At the r2SCAN+U level, Ba3CoSb2O9 (space group P-3m1) shows an enthalpy of formation of -2.4 eV/atom.
At the r2SCAN+SOC level, cubic KHgF3 (space group Pm-3m) shows a magnitude of the valence-band spin splitting of 0.00 meV, a valence-band spin-splitting strength α_v of 0.00 eV Å, an energy separation of the spin-split conduction bands of 0.00 meV and a conduction-band spin-splitting coefficient α of 0.00 eV Å.
At the r2SCAN+rVV10 level, monoclinic Ag2ScTe3 (space group C2/m) shows a mean atomic volume of 27 Å^3/atom.
At the r2SCAN+SOC level, Y3Co8 (space group Im-3m) shows a spin-only magnetisation of 0.82 T.
According to r²SCAN, monoclinic DyNi2B2 (space group C2/c) has a B–B nearest-neighbor distance of 1.76 Å, a NN Ni–B separation of 2.01 Å and a NN Dy–B separation of 2.69 Å.
At the r2SCAN+rVV10 level, tetragonal Ba2IrSbN (space group P4/mmm) shows a reflectance at a wavelength of 450 nm of 40 %, a reflectance at a wavelength of 550 nm of 45 %, a reflectance at a wavelength of 633 nm of 48 % and a reflectance at a wavelength of 650 nm of 48 %.
At the r2SCAN+rVV10 level, triclinic C6H16O4SSn (space group P-1) shows a mean Bader effective charge Q_B of Sn of 2.10 e, a mean Bader effective charge Q_B of H of 0.04 e, a mean Bader effective charge Q_B of C of -0.09 e, a mean Bader effective charge Q_B of O of -1.38 e and a mean Bader effective charge Q_B of S of 3.32 e.
At the r²SCAN level, Hf3TiN4 (space group Pm-3m) shows a net spin moment of 0.0 μ_B/atom.